First-principles data

| formula | space group | case | method | remark | specific surface energy [J m⁻²] |
|---|---|---|---|---|---|
| ordered FeGe$_{0.5}$Si$_{0.5}$ | P4/mmm | (110)-oriented surface, no spin | PBEsol | - | 1.6 |
| Fe$_8$Al | R$\bar{3}$ | (3$\bar{1}$$\bar{2}$1)-oriented surface | r2SCAN | - | 2.6 |
| Cs$_2$Cd$_3$Te$_4$ | Ibam | (123)-oriented surface | r2SCAN+rVV10 | - | 0.3 |
| TcRu$_3$ | P6$_3$/mmc | (10$\bar{1}$0)-oriented surface | r2SCAN | - | 3.0 |
| Co$_3$GaSn$_2$ | P6/mmm | (0001)-oriented surface | r2SCAN | - | 1.0 |
| Cd4SeS3 | Pmn21 | (120) surface | r2SCAN+rVV10 | - | 0.5 |
| Y6Co2In | Immm | (110) surface | r2SCAN | - | 1.1 |
| Ca$_2$AlNbO$_6$ | P2$_1$/c | (11$\bar{3}$)-oriented surface | r2SCAN | - | 1.5 |
| Y$_{16}$Mo$_{15}$SbO$_{48}$ | P$\bar{1}$ | (10$\bar{1}$)-oriented surface | r2SCAN+U | may be polar | 1.5 |
| HfZr$_3$O | R3 | (2$\bar{1}$$\bar{1}$6)-oriented surface | r2SCAN+rVV10 | - | 2.1 |
| Cu12Sb3AsS16 | Amm2 | (100) surface | r2SCAN | - | 0.3 |
| PrGa$_2$Al$_2$ | I4/mmm | (103)-oriented surface | r2SCAN | - | 0.8 |